Calculated properties

## Si [Fd$\bar{3}$m], in biaxial tension in (110), equal strains in the plane, free along its normal
r²SCAN results
Si–Si distance for the most elongated neighbor pair under 10% biaxial strain: 2.569 Å
Si–Si distance for the most elongated neighbor pair under 12% biaxial strain: 2.618 Å
Si–Si distance for the most elongated neighbor pair under 14% biaxial strain: 2.670 Å
Si–Si distance for the most elongated neighbor pair under 16% biaxial strain: 2.726 Å
Si–Si distance for the most elongated neighbor pair under 18% biaxial strain: 2.782 Å
Si–Si distance for the most elongated neighbor pair under 20% biaxial strain: 2.839 Å